Calculated properties

Calculations on LaHfZrN3 [P21/m] with r2SCAN meta-GGA yield a nearest-neighbour Hf–N distance of 2.18 Å, a nearest-neighbour Zr–N distance of 2.23 Å and a nearest-neighbour La–N distance of 2.61 Å. Calculations on orthorhombic Sc3AsS [Pnma, no. 62] with r2SCAN meta-GGA yield a nearest-neighbour Sc–S distance of 2.58 Å and a nearest-neighbour Sc–As distance of 2.66 Å. With r2SCAN meta-GGA, we obtain for Ti2PdIn [P4/mmm] a nearest-neighbour Pd–In distance of 2.86 Å and a d_NN(Ti–Ti) of 2.86 Å. With r2SCAN+rVV10, we obtain for orthorhombic Y5PtSb2 [Pnma, no. 62] a nearest-neighbour Y–Pt distance of 2.82 Å and a nearest-neighbour Y–Sb distance of 3.12 Å. Calculations on lacunar spinel GaTi4S8 with r2SCAN meta-GGA yield a nearest-neighbour Ga–S distance of 2.29 Å and a nearest-neighbour Ti–S distance of 2.37 Å. Calculations on orthorhombic ScRuB2 [Pnma, no. 62] with r2SCAN meta-GGA yield a d_NN(B–B) of 1.74 Å, a nearest-neighbour Ru–B distance of 2.17 Å and a nearest-neighbour Sc–B distance of 2.48 Å. Calculations on monoclinic Ce5B2N6 [C2/m, no. 12] with r2SCAN meta-GGA yield a nearest-neighbour B–N distance of 1.48 Å and a nearest-neighbour Ce–N distance of 2.38 Å. With r2SCAN meta-GGA, we obtain for BaNiIn4 [Cmcm] a nearest-neighbour Ni–In distance of 2.55 Å, a d_NN(In–In) of 2.91 Å and a nearest-neighbour Ba–In distance of 3.47 Å. Calculations on orthorhombic SrAgZn2In [Imm2, no. 44] with r2SCAN meta-GGA yield a nearest-neighbour Ag–Zn distance of 2.61 Å, a d_NN(Zn–Zn) of 2.67 Å, a nearest-neighbour Zn–In distance of 2.70 Å and a nearest-neighbour Sr–Ag distance of 3.38 Å. With r2SCAN meta-GGA, we obtain for monoclinic RbY(SO4)2 [P2/c, no. 13] a nearest-neighbour S–O distance of 1.45 Å, a nearest-neighbour Y–O distance of 2.27 Å and a nearest-neighbour Rb–O distance of 2.98 Å. Calculations on tetragonal ScHfFeCu [P4mm, no. 99] with r2SCAN meta-GGA yield a nearest-neighbour Hf–Fe distance of 2.66 Å, a nearest-neighbour Sc–Fe distance of 2.79 Å and a nearest-neighbour Hf–Cu distance of 2.80 Å. Calculations on monoclinic CuAu3Al [C2/m, no. 12] with r2SCAN meta-GGA yield a nearest-neighbour Au–Al distance of 2.58 Å and a nearest-neighbour Cu–Au distance of 2.66 Å.